Q: What does crystal optics for second-harmonic generation (r2SCAN+rVV10's bands, shifted to HSE06's gap) give for P4S5 (P21) (wavelength: 1064)?
A: The SHG walk-off angle (best PM direction, 1064 nm fundamental) is 4.8 deg, the birefringence (λ = 1064 nm) is 0.187 and the min. phase-matched λ2ω is 416 nm.